Computed values

| compound | space group | case | method | remark | result |
|---|---|---|---|---|---|
| cubic Al3 Sc1 | Pm-3m | L1_2 phase, under uniaxial tensile stress along [111] | r2SCAN | - | transverse strain perpendicular to the loading direction and to [1-10] at 1% tensile strain -0.1 %; transverse strain perpendicular to the loading direction and to [1-10] at 2.5% tensile strain -0.4 %; transverse strain perpendicular to the loading direction and to [1-10] at 5% tensile strain -0.7 %; transverse strain perpendicular to the loading direction and to [1-10] at 7.5% tensile strain -0.9 %; transverse strain perpendicular to the loading direction and to [1-10] at 10% tensile strain -1.1 %; transverse strain perpendicular to the loading direction and to [1-10] at 12.5% tensile strain -1.2 % |
| As1 Ga1 | F-43m | ordered alloy formed by replacing 1 out of every 4 As atoms with P, Ga4As3P (P-43m), uncharged cell, stretched in the [111] direction with all other strains free to relax | r2SCAN | - | transverse strain along [1-10] at 15% tensile strain -1.4 %; transverse strain along [1-10] at 17.5% tensile strain -1.3 % |
| rhombohedral Ge1 Te1 | R3m | polar rhombohedral structure, in tension along [10-10], other stresses relaxed | r2SCAN | past the peak, where the crystal may have given way | transverse strain perpendicular to the loading direction and to [-12-10] at 2.5% tensile strain -1.2 % |
| Si | Fd-3m | ordered alloy formed by replacing 1 out of every 16 Si atoms with Sn, Si15Sn (F-43m), uncharged cell, stretched in the [111] direction with all other strains free to relax | r2SCAN | - | transverse strain along [1-10] at 15% tensile strain -1.6 %; transverse strain along [1-10] at 17.5% tensile strain -1.8 %; transverse strain along [1-10] at 20% tensile strain -2.0 %; transverse strain along [1-10] at 22.5% tensile strain -2.1 % |
| Al1 N1 | P63mc | ordered alloy formed by replacing 1 out of every 8 N atoms with S, hexagonal wurtzite, P3m1-symmetric Al8N7S cell with no net charge, stretched along [0001], free of lateral and shear stress | r2SCAN | run without spin, though a magnetic state lies lower at the highest stress | transverse strain perpendicular to the loading direction and to [2-1-10] at 1% tensile strain -0.2 %; transverse strain perpendicular to the loading direction and to [2-1-10] at 2.5% tensile strain -0.5 %; transverse strain perpendicular to the loading direction and to [2-1-10] at 5% tensile strain -0.8 %; transverse strain perpendicular to the loading direction and to [2-1-10] at 7.5% tensile strain -1.1 %; transverse strain perpendicular to the loading direction and to [2-1-10] at 10% tensile strain -1.3 %; transverse strain perpendicular to the loading direction and to [2-1-10] at 11.8% tensile strain -1.4 % |
| cubic B1 N1 | F-43m | under uniaxial tension along [100], all other stress components relaxed | r2SCAN | past the first instability in r2SCAN | transverse strain along [010] at 27.5% tensile strain -0.7 %; transverse strain along [010] at 30% tensile strain -0.5 %; transverse strain along [010] at 32.5% tensile strain -0.2 %; transverse strain along [010] at 35% tensile strain 0.1 %; transverse strain along [010] at 37.5% tensile strain 0.5 %; transverse strain along [010] at 40% tensile strain 0.9 % |
| NiAl | Pm-3m | in compression along [111], other stresses relaxed | r2SCAN | - | strain perpendicular to both the compression axis and [1-10] at 0.8% axial shortening 0.2 %; strain perpendicular to both the compression axis and [1-10] at 2% axial shortening 0.4 %; strain perpendicular to both the compression axis and [1-10] at 4% axial shortening 0.8 %; strain perpendicular to both the compression axis and [1-10] at 6% axial shortening 1.2 %; strain perpendicular to both the compression axis and [1-10] at 8% axial shortening 1.6 %; strain perpendicular to both the compression axis and [1-10] at 10% axial shortening 2.0 % |
| cubic Ta | Im-3m | under uniaxial tension along [110], all other stress components relaxed | r2SCAN | past the first instability in r2SCAN | transverse strain along [001] at 10% tensile strain -5.9 %; transverse strain along [001] at 12.5% tensile strain -6.9 %; transverse strain along [001] at 15% tensile strain -7.1 %; transverse strain along [001] at 17.5% tensile strain -7.3 %; transverse strain along [001] at 20% tensile strain -6.7 %; transverse strain along [001] at 22.5% tensile strain -7.0 % |
| Mo | Im-3m | in tension along [211], other stresses relaxed | r2SCAN | - | transverse strain perpendicular to the loading direction and to [01-1] at 15% tensile strain -3.3 %; transverse strain perpendicular to the loading direction and to [01-1] at 17.5% tensile strain -3.5 %; transverse strain perpendicular to the loading direction and to [01-1] at 20% tensile strain -3.6 %; transverse strain perpendicular to the loading direction and to [01-1] at 21.2% tensile strain -3.6 %; transverse strain perpendicular to the loading direction and to [01-1] at 22.5% tensile strain -3.1 % |
| orthorhombic Ni1 Si1 | Pnma | MnP prototype, b < a < c setting, [110] tensile loading, other stresses relaxed to zero | r2SCAN | - | transverse strain along [001] at 1% tensile strain -0.3 %; transverse strain along [001] at 2.5% tensile strain -0.6 %; transverse strain along [001] at 5% tensile strain -1.0 %; transverse strain along [001] at 7.5% tensile strain -1.5 %; transverse strain along [001] at 10% tensile strain -2.2 %; transverse strain along [001] at 12.5% tensile strain -2.9 % |
| TaN | P-6m2 | WC-type structure, under a constant hydrostatic pressure of 4 GPa, in tension along [2-1-10], other stresses relaxed, stress and strain counted from the hydrostatic state | r2SCAN | - | transverse strain perpendicular to the loading direction and to [0001] at 1% tensile strain -0.3 %; transverse strain perpendicular to the loading direction and to [0001] at 2.5% tensile strain -0.7 %; transverse strain perpendicular to the loading direction and to [0001] at 5% tensile strain -1.3 %; transverse strain perpendicular to the loading direction and to [0001] at 7.5% tensile strain -2.0 %; transverse strain perpendicular to the loading direction and to [0001] at 10% tensile strain -2.7 %; transverse strain perpendicular to the loading direction and to [0001] at 12.5% tensile strain -3.2 % |
| RuAl | Pm-3m | in compression along [100], other stresses relaxed | r2SCAN | - | strain perpendicular to both the compression axis and [010] at 12% axial shortening 4.1 %; strain perpendicular to both the compression axis and [010] at 14% axial shortening 5.0 %; strain perpendicular to both the compression axis and [010] at 16% axial shortening 6.1 % |
| cubic In1 P1 | F-43m | uniaxial tension along [111] superimposed on a constant hydrostatic pressure of 8 GPa, other stress components relaxed, stress and strain relative to the hydrostatic state | r2SCAN | - | transverse strain along [1-10] at 15% tensile strain -3.6 %; transverse strain along [1-10] at 17.5% tensile strain -3.9 %; transverse strain along [1-10] at 20% tensile strain -4.3 %; transverse strain along [1-10] at 22.5% tensile strain -4.6 %; transverse strain along [1-10] at 23.8% tensile strain -4.6 %; transverse strain along [1-10] at 25% tensile strain -4.7 % |
| hexagonal Ga1 N1 | P63mc | wurtzite-type, uniaxial tension along [2-1-10] superimposed on a constant 8 GPa hydrostatic pressure, other stresses relaxed, stress and strain excluding the hydrostatic preload | r2SCAN | - | transverse strain perpendicular to the loading direction and to [0001] at 1% tensile strain -0.4 %; transverse strain perpendicular to the loading direction and to [0001] at 2.5% tensile strain -0.9 %; transverse strain perpendicular to the loading direction and to [0001] at 5% tensile strain -1.9 %; transverse strain perpendicular to the loading direction and to [0001] at 7.5% tensile strain -2.9 %; transverse strain perpendicular to the loading direction and to [0001] at 10% tensile strain -4.0 %; transverse strain perpendicular to the loading direction and to [0001] at 12.5% tensile strain -5.0 % |
| cubic As1 B1 | F-43m | under uniaxial tension along [111], all other stress components relaxed | r2SCAN | - | transverse strain along [1-10] at 15% tensile strain -0.7 %; transverse strain along [1-10] at 16.2% tensile strain -0.7 %; transverse strain along [1-10] at 17.5% tensile strain -0.7 % |
| hexagonal O1 Zn1 | P63mc | wurtzite-type, stretched along [10-10] with transverse and shear stresses relaxed to zero | r2SCAN | - | transverse strain perpendicular to the loading direction and to [-12-10] at 1% tensile strain -0.3 %; transverse strain perpendicular to the loading direction and to [-12-10] at 2.5% tensile strain -0.7 %; transverse strain perpendicular to the loading direction and to [-12-10] at 5% tensile strain -1.6 %; transverse strain perpendicular to the loading direction and to [-12-10] at 7.5% tensile strain -2.7 %; transverse strain perpendicular to the loading direction and to [-12-10] at 10% tensile strain -4.0 %; transverse strain perpendicular to the loading direction and to [-12-10] at 12.5% tensile strain -5.7 % |